Simulation summary

Q: What does optB88-vdW give for Sc2Pt2BiSb (space group P-4m2) (remark: doubtful: it includes the strain energy of another functional's geometry)?
A: The ΔE_mix vs. F-43m ScPtSb and F-43m ScPtBi is 2.170 meV atom⁻¹.